DFT results

Task: estimate the optB88-vdW//rev-vdW-DF2 result for Ir(MeCp)(chd) adsorbed on Ir(111) precovered with 1.2 (MeCp) per nm² (1.61 nm² cell, chd: 1,3-cyclohexadiene) (remark: the same calculation in rev-vdW-DF2 missed its lab check on clean surfaces; it binds differently on the clean surface).
Answer: adsorption energy difference from the bare surface (positive if weaker) 0.13 eV

Task: estimate the optB88-vdW//rev-vdW-DF2 result for H adsorbed on the Rh(111) surface with 2.5 preadsorbed EtCp ligands per nm² (cell cross-section 1.57 nm^2) (remark: the same calculation in rev-vdW-DF2 missed its lab check on clean surfaces; the clean surface's cell may differ in width).
Answer: adsorption energy difference from the bare surface (positive if weaker) 0.12 eV

Task: estimate the r2SCAN+rVV10//rev-vdW-DF2 result for MoOCl3 adsorbed on Mo(110) precovered with 5.3 O per nm² (1.12 nm² cell) (remark: the same calculation in rev-vdW-DF2 missed its lab check on clean surfaces; it may split as it lands; an adsorbed state may be short-lived).
Answer: adsorption energy difference from the bare surface (positive if weaker) 1.04 eV

Task: estimate the rev-vdW-DF2 result for CHOH adsorbed on (0001)-oriented Ru precovered with ethylbenzene at 1.3 × 10¹⁴ molecules/cm² (1.59 nm² cell, PhEt: ethylbenzene) (remark: this method missed its lab check on clean surfaces; an adsorbed state may be short-lived; the clean surface's cell may differ in width).
Answer: adsorption energy difference from the bare surface (positive if weaker) 0.25 eV

Q: What does optB88-vdW//rev-vdW-DF2 give for atomic H adsorbed on Al/Ni-terminated NiAl(110) precovered with 1.8 Ni(Cp) per nm² (cell cross-section 1.64 nm^2) (remark: the same calculation in rev-vdW-DF2 missed its lab check on clean surfaces; the clean surface's cell may differ in width)?
A: The adsorption energy difference from the bare surface (positive if weaker) is -0.10 eV.

Task: estimate the optB88-vdW//rev-vdW-DF2 result for Cu(acac)2 adsorbed on Al-terminated θ-CuAl2(001) precovered with 21.9 Cu per nm² (1.83 nm² cell, acac: acetylacetonate) (remark: the same calculation in rev-vdW-DF2 missed its lab check on clean surfaces; the surface itself rearranges; the layer rearranges into a lower form than its reference; an adsorbed state may be short-lived; it may split as it lands; a bond is so stretched that an adsorbate may be little more than its pieces; the layer is metastable).
Answer: adsorption energy difference from the bare surface (positive if weaker) 1.15 eV

Q: What does rev-vdW-DF2 give for adsorbed C6H6 on the Si-terminated (111) surface of C54-phase TiSi2 at a preadsorbed Si coverage of 18.4 atoms nm⁻² (cell cross-section 1.36 nm^2) (remark: this method missed its lab check on clean surfaces; the surface itself rearranges; the layer rearranges into a lower form than its reference; an adsorbed state may be short-lived; the layer is metastable; it binds differently on the clean surface)?
A: The adsorption energy difference from the bare surface (positive if weaker) is -0.29 eV.

Q: What does optB88-vdW//rev-vdW-DF2 give for SiH2Cl adsorbed on (112)-oriented, Si-terminated tetragonal MoSi2 after prior adsorption of 14.5 F atoms/nm² (cell cross-section 1.24 nm^2) (remark: the same calculation in rev-vdW-DF2 missed its lab check on clean surfaces; the surface itself rearranges; the layer rearranges into a higher form than its reference, and a lower one may exist; an adsorbed state may be short-lived; the layer has a lower arrangement that the search missed; may include a further rebuilding of the surface)?
A: The adsorption energy difference from the bare surface (positive if weaker) is 0.72 eV.